First-principles data

1. pair of neutral Mg and Kr atoms in vacuum, lowest-energy state found, zero impact parameter, as a function of c.m. collision energy: scalar-relativistic r2SCAN (remark: not checked against measurements) minimum approach distance at an energy of 1000 eV 0.4824 Å, minimum approach distance at an energy of 3000 eV 0.3153 Å
2. pair of neutral Na and Se atoms in vacuum, lowest-energy state found, zero impact parameter, as a function of c.m. collision energy: scalar-relativistic r2SCAN (remark: not checked against measurements) minimum approach distance at an energy of 1000 eV 0.4539 Å, minimum approach distance at an energy of 3000 eV 0.2991 Å
3. an isolated pair of neutral Li and Xe atoms, lowest electronic state found, head-on collision, by centre-of-mass energy: scalar-relativistic LDA (remark: not checked against measurements) minimum approach distance at an energy of 1000 eV 0.3421 Å, minimum approach distance at an energy of 3000 eV 0.2078 Å
4. an isolated pair of neutral Mg and Ta atoms, lowest electronic state found, head-on collision, by centre-of-mass energy: scalar-relativistic Hartree-Fock (remark: not checked against measurements) minimum approach distance at an energy of 300 eV 0.761 Å, minimum approach distance at an energy of 1000 eV 0.538 Å, minimum approach distance at an energy of 3000 eV 0.3712 Å
5. pair of neutral Nb and Cd atoms in vacuum, lowest-energy state found, zero impact parameter, as a function of c.m. collision energy: scalar-relativistic PBE0 (remark: not checked against measurements) minimum approach distance at an energy of 1000 eV 0.694 Å, minimum approach distance at an energy of 3000 eV 0.491 Å
6. an isolated pair of neutral P and Pb atoms, lowest electronic state found, head-on collision, by centre-of-mass energy: scalar-relativistic r2SCAN (remark: not checked against measurements) minimum approach distance at an energy of 300 eV 0.846 Å, minimum approach distance at an energy of 1000 eV 0.604 Å, minimum approach distance at an energy of 3000 eV 0.4201 Å
7. an isolated pair of neutral Nb and Ag atoms, lowest electronic state found, head-on collision, by centre-of-mass energy: scalar-relativistic ωB97M-V (remark: not checked against measurements) minimum approach distance at an energy of 1000 eV 0.689 Å, minimum approach distance at an energy of 3000 eV 0.4877 Å
8. an isolated pair of neutral Mn and Ge atoms, lowest electronic state found, head-on collision, by centre-of-mass energy: scalar-relativistic ωB97M-V (remark: not checked against measurements) minimum approach distance at an energy of 1000 eV 0.538 Å, minimum approach distance at an energy of 3000 eV 0.3811 Å
9. pair of neutral Ti and Tl atoms in vacuum, lowest-energy state found, zero impact parameter, as a function of c.m. collision energy: scalar-relativistic r2SCAN (remark: not checked against measurements) minimum approach distance at an energy of 300 eV 0.885 Å, minimum approach distance at an energy of 1000 eV 0.649 Å, minimum approach distance at an energy of 3000 eV 0.4616 Å
10. pair of neutral In and Sn atoms in vacuum, lowest-energy state found, zero impact parameter, as a function of c.m. collision energy: scalar-relativistic CCSD(T) (remark: not checked against measurements; less sure, as one determinant describes the pair poorly) minimum approach distance at an energy of 300 eV 0.989 Å
11. pair of neutral La and W atoms in vacuum, lowest-energy state found, zero impact parameter, as a function of c.m. collision energy: scalar-relativistic CCSD(T) (remark: not checked against measurements; lacks spin-orbit coupling, which matters here) minimum approach distance at an energy of 1 eV 1.884 Å, minimum approach distance at an energy of 3 eV 1.824 Å, minimum approach distance at an energy of 10 eV 1.684 Å, minimum approach distance at an energy of 30 eV 1.498 Å, minimum approach distance at an energy of 100 eV 1.249 Å
12. pair of neutral N and Ti atoms in vacuum, lowest-energy state found, zero impact parameter, as a function of c.m. collision energy: scalar-relativistic MP2 (remark: not checked against measurements) minimum approach distance at an energy of 1000 eV 0.3445 Å, minimum approach distance at an energy of 3000 eV 0.2117 Å
13. an isolated pair of neutral Mn and Cu atoms, lowest electronic state found, head-on collision, by centre-of-mass energy: scalar-relativistic LDA (remark: not checked against measurements) minimum approach distance at an energy of 1 eV 1.674 Å, minimum approach distance at an energy of 3 eV 1.579 Å, minimum approach distance at an energy of 10 eV 1.401 Å, minimum approach distance at an energy of 30 eV 1.182 Å, minimum approach distance at an energy of 100 eV 0.937 Å, minimum approach distance at an energy of 300 eV 0.721 Å
14. pair of neutral Ar and Rb atoms in vacuum, lowest-energy state found, zero impact parameter, as a function of c.m. collision energy: scalar-relativistic ωB97M-V (remark: not checked against measurements) minimum approach distance at an energy of 1000 eV 0.541 Å, minimum approach distance at an energy of 3000 eV 0.3663 Å
15. pair of neutral Pt and Pb atoms in vacuum, lowest-energy state found, zero impact parameter, as a function of c.m. collision energy: scalar-relativistic ωB97M-V (remark: not checked against measurements; lacks spin-orbit coupling, which matters here) minimum approach distance at an energy of 1 eV 1.963 Å, minimum approach distance at an energy of 3 eV 1.900 Å, minimum approach distance at an energy of 10 eV 1.764 Å, minimum approach distance at an energy of 30 eV 1.573 Å, minimum approach distance at an energy of 100 eV 1.310 Å
16. pair of neutral Sc and Zn atoms in vacuum, lowest-energy state found, zero impact parameter, as a function of c.m. collision energy: scalar-relativistic r2SCAN (remark: not checked against measurements) minimum approach distance at an energy of 1 eV 2.068 Å, minimum approach distance at an energy of 3 eV 1.843 Å, minimum approach distance at an energy of 10 eV 1.534 Å, minimum approach distance at an energy of 30 eV 1.248 Å, minimum approach distance at an energy of 100 eV 0.964 Å, minimum approach distance at an energy of 300 eV 0.724 Å
17. pair of neutral Cu and Cd atoms in vacuum, lowest-energy state found, zero impact parameter, as a function of c.m. collision energy: scalar-relativistic r2SCAN (remark: not checked against measurements) minimum approach distance at an energy of 1 eV 1.942 Å, minimum approach distance at an energy of 3 eV 1.805 Å, minimum approach distance at an energy of 10 eV 1.590 Å, minimum approach distance at an energy of 30 eV 1.361 Å, minimum approach distance at an energy of 100 eV 1.098 Å, minimum approach distance at an energy of 300 eV 0.852 Å
18. an isolated pair of neutral Ar and Au atoms, lowest electronic state found, head-on collision, by centre-of-mass energy: scalar-relativistic PBE0 (remark: not checked against measurements) minimum approach distance at an energy of 1000 eV 0.619 Å, minimum approach distance at an energy of 3000 eV 0.4352 Å
19. pair of neutral B and Ga atoms in vacuum, lowest-energy state found, zero impact parameter, as a function of c.m. collision energy: scalar-relativistic MP2 (remark: not checked against measurements) minimum approach distance at an energy of 1 eV 1.542 Å, minimum approach distance at an energy of 3 eV 1.435 Å, minimum approach distance at an energy of 10 eV 1.232 Å, minimum approach distance at an energy of 30 eV 0.986 Å, minimum approach distance at an energy of 100 eV 0.718 Å, minimum approach distance at an energy of 300 eV 0.522 Å
20. pair of neutral Si and Fe atoms in vacuum, lowest-energy state found, zero impact parameter, as a function of c.m. collision energy: scalar-relativistic LDA (remark: not checked against measurements) minimum approach distance at an energy of 1 eV 1.511 Å, minimum approach distance at an energy of 3 eV 1.446 Å, minimum approach distance at an energy of 10 eV 1.301 Å, minimum approach distance at an energy of 30 eV 1.102 Å, minimum approach distance at an energy of 100 eV 0.877 Å, minimum approach distance at an energy of 300 eV 0.668 Å
21. pair of neutral B and Ne atoms in vacuum, lowest-energy state found, zero impact parameter, as a function of c.m. collision energy: scalar-relativistic PBE0 (remark: not checked against measurements) minimum approach distance at an energy of 1000 eV 0.2221 Å, minimum approach distance at an energy of 3000 eV 0.1202 Å
22. pair of neutral B and Hf atoms in vacuum, lowest-energy state found, zero impact parameter, as a function of c.m. collision energy: scalar-relativistic r2SCAN (remark: not checked against measurements) minimum approach distance at an energy of 1000 eV 0.4117 Å, minimum approach distance at an energy of 3000 eV 0.2685 Å
23. an isolated pair of neutral Fe and Ir atoms, lowest electronic state found, head-on collision, by centre-of-mass energy: scalar-relativistic ωB97M-V (remark: not checked against measurements; lacks spin-orbit coupling, which matters here) minimum approach distance at an energy of 1 eV 1.749 Å, minimum approach distance at an energy of 3 eV 1.660 Å, minimum approach distance at an energy of 10 eV 1.490 Å, minimum approach distance at an energy of 30 eV 1.287 Å, minimum approach distance at an energy of 100 eV 1.062 Å
24. pair of neutral Ni and La atoms in vacuum, lowest-energy state found, zero impact parameter, as a function of c.m. collision energy: scalar-relativistic r2SCAN (remark: not checked against measurements) minimum approach distance at an energy of 300 eV 0.857 Å, minimum approach distance at an energy of 1000 eV 0.634 Å, minimum approach distance at an energy of 3000 eV 0.4553 Å